Task: estimate the PBE result for AlOBr (No. 59).
Answer: theoretical density 3.57 g/cc, energy relative to competing phases 52 meV per atom and cohesion energy 4.75 eV atom⁻¹

Task: estimate the PBE result for RhBe (No. 221).
Answer: theoretical density 8.65 g/cc, energy relative to competing phases -220 meV per atom, cohesion energy 5.33 eV atom⁻¹ and density of states at the Fermi level 0.70 per eV per atom
When it is measured, the density is 9.036 g/cm³ (X-ray density).

Task: estimate the r2SCAN result for Sr15Ni3N2 (No. 164).
Answer: theoretical density 3.19 g/cc and cohesion energy 2.71 eV atom⁻¹

Task: estimate the r2SCAN result for Rb4OCl2 (No. 139).
Answer: theoretical density 2.96 g/cc, energy relative to competing phases 39 meV per atom and cohesion energy 2.90 eV atom⁻¹

Task: estimate the r2SCAN result for CsVCl3 (No. 194).
Answer: theoretical density 3.48 g/cc, energy relative to competing phases -68 meV per atom and cohesion energy 3.88 eV atom⁻¹

Task: estimate the r2SCAN+rVV10 result for Mn2NiAl (No. 119).
Answer: theoretical density 6.50 g/cc, cohesion energy 4.21 eV atom⁻¹ and density of states at the Fermi level 0.31 per eV per atom

Q: What does r2SCAN+rVV10 give for Ba4P2S (I-42d)?
A: The theoretical density is 4.71 g/cc, the energy relative to competing phases is -34 meV per atom and the cohesion energy is 4.36 eV atom⁻¹.

Task: estimate the r2SCAN result for Sc2Rh5CuB2 (No. 123).
Answer: theoretical density 8.48 g/cc, energy relative to competing phases 10 meV per atom, cohesion energy 5.87 eV atom⁻¹ and density of states at the Fermi level 0.07 per eV per atom

Task: estimate the PBEsol result for BaGa2SnSe6 (No. 1).
Answer: theoretical density 5.31 g/cc
Experiment gives BaGa2SnSe6 (trigonal, R3) a density of 5.253 g/cm³ (153 K, X-ray density).

Q: What does optB86b-vdW give for CsSbSe3 (No. 2)?
A: The theoretical density is 4.79 g/cc and the energy relative to competing phases is 28 meV per atom.

Task: estimate the r2SCAN+rVV10 result for CsAuS3 (C2/m).
Answer: theoretical density 4.72 g/cc, energy relative to competing phases 39 meV per atom and cohesion energy 3.30 eV atom⁻¹

Q: What does r2SCAN+rVV10 give for rock-salt CoO (Fm-3m)?
A: The theoretical density is 6.64 g/cc, the energy relative to competing phases is 119 meV per atom and the cohesion energy is 5.03 eV atom⁻¹.
Experimentally, it has a density of 6.44 g/cm³ (single crystal, 298 K) and a cohesive energy of 937 kJ/mol (heats of formation).

Task: estimate the r2SCAN+D4 result for HTeOF5 (No. 4).
Answer: theoretical density 3.93 g/cc and energy relative to competing phases -2 meV per atom

Q: What does PBE give for Hf3Ta3Ge2Si (No. 129)?
A: The theoretical density is 12.60 g/cc, the cohesion energy is 6.76 eV atom⁻¹ and the density of states at the Fermi level is 0.38 per eV per atom.

Q: What does r2SCAN+rVV10 give for RbCd4As3 (No. 166)?
A: The theoretical density is 5.90 g/cc, the cohesion energy is 2.25 eV atom⁻¹ and the density of states at the Fermi level is 0.01 per eV per atom.

Q: What does r2SCAN give for Sr3PbNiO6 (No. 167)?
A: The theoretical density is 6.72 g/cc, the energy relative to competing phases is 0 meV per atom and the cohesion energy is 4.93 eV atom⁻¹.